First-principles data

1. Sn(IO3)4 (tin(IV) iodate) in P-1: r2SCAN+rVV10 crystal density 5.21 g/cm^3, energy relative to competing phases 4 meV/atom, cohesive energy Ec 3.14 eV atom⁻¹